PBEsol on r2SCAN+rVV10 geometries predicts that perovskite SrZrO3 with 1 substitutional Zr_Sr and 1 V_Sr in 8 formula units (lowest-energy arrangement found, fully relaxed cell, space group Pmm2, pseudocubic a ≤ b ≤ c) (remark: this method missed its lab check) has an optical permittivity along a of 4.75, an optical permittivity along b of 4.63 and an optical permittivity along c of 4.66.
r2SCAN on HSE06 geometries gives an Al-for-Hf substitution complexed with a Si-for-Hf substitution (Al(Hf)–Si(Hf)) in ordered Hf0.5Zr0.5O2 (Pc, no. 7) (polar orthorhombic phase, Hf and Zr in alternate (001) planes, charge 0, spin 1/2, about C1 symmetry, nucleus: Si with 4 O at 1.67 to 1.70 Å, part of the defect, 2.86 Å from the atom with the most spin) (remark: a lower, rearranged state exists; the isotropic part lacks core polarization) an isotropic ²⁹Si hyperfine coupling a of 1.52 MHz and an axial ²⁹Si hyperfine coupling b (A∥ = a + 2b) of -0.40 MHz.
HSE06 on r2SCAN+rVV10 geometries predicts that wurtzite AlN with Ca on 8.33% of the cation sites and Zr on 8.33% of the cation sites ((0001) film at -3% biaxial strain, one quasi-random Al40Ca4Zr4N48 cell, uniform polarization reversal through the layered hexagonal structure) has a calculated band gap (at the transition state) of 3.48 eV.
B3LYP-D4/C-PCM predicts that the second intermediate formed as aqueous Br2 oxidizes the Al-N bond of AlCl2(H2O)-NH2 (cluster model of AlN) (3 further explicit waters, etchant at 1 mol/L, multistep oxidation; at this point: with the bond whole and no new group other than water on the metal after the oxidant has split) has a Al-N distance (bond to the leaving group) of 2.078 Å.
HISS gives a Mg-for-Si substitution complexed with an O vacancy defect (Mg(Si)–Vac(O)) in alpha-quartz SiO2 (total spin moment of 0 μB in the 0 charge state and 1 μB in the -1 charge state, with a metastable structure in the 0 charge state) (remark: it has rearranged away from the named sites; one vibration describes it poorly; such values missed their lab check) a Huang Rhys factor (charge 0, from the geometry of charge -1) of 91, an effective phonon energy (charge 0, along the 0/-1 configuration coordinate) of 25 meV, a Huang Rhys factor (charge -1, from the geometry of charge 0) of 84, an effective phonon energy (charge -1, along the 0/-1 configuration coordinate) of 34 meV, an emission width at 0 K (electron capture at charge 0) of 0.66 eV and an emission width at 0 K (hole capture at charge -1) of 0.69 eV.
rev-vdW-DF2 predicts that the surface step AlH(CH3)2(ads) → AlH(CH3)(ads) + CH3(ads) on Al/Sc-terminated Al3Sc(111) with a preadsorbed Cl coverage of 8.6 nm⁻² (1.16 nm² surface supercell) (remark: this method missed its lab check on clean surfaces' barriers; any barrier to entering the layer is left out) has an energy of the transition state relative to the gas-phase reactant of -0.13 eV.
HSE06 on r2SCAN geometries predicts that an O atom (bonded to 1 Ga and 3 Zn; 3.20 Å from the defect) at an O vacancy with one H 3.7 Å away (charge -1; as H on metal; the missing O was bonded to 1 In and 2 Zn; the metals nearest to the vacant site are In at 1.7 Å, Zn at 1.8 Å, Zn at 1.9 Å, Zn at 2.5 Å and Zn at 3.2 Å) in low-density a-InGaZnO4 (ρ = 5.24 g/cm³) (remark: such values missed their lab check; a learned potential made the glass; metals trap two of the electrons, and in HSE06 such forms are almost never as stable as charge +1) has a quadrupole coupling C_Q of ¹⁷O of -2.71 MHz.
r2SCAN ΔSCF gives a Zr-for-Al substitution complexed with a Zr-for-Al substitution (Zr(Al)–Zr(Al)) in corundum (Al2O3) (charge -2, atom: Al with 6 O at 1.72 to 2.07 Å, 3.3 Å from the defect) (remark: such values missed their lab check, which had only other elements) a core-level Al 2p binding-energy shift (relative to the perfect crystal) of -1.23 eV, an initial-state part of the Al 2p shift (relative to the perfect crystal) of -1.12 eV and a final-state (screening) part of the Al 2p shift (relative to the perfect crystal) of -0.11 eV.